r2SCAN meta-GGA predicts that ordered Cd0.5Zn0.5GeAs2 [#82] has a Bader partial charge averaged over Cd sites of 0.53 e, a Bader partial charge averaged over Zn sites of 0.59 e, a Bader partial charge averaged over Ge sites of 0.53 e and a Bader partial charge averaged over As sites of -0.55 e.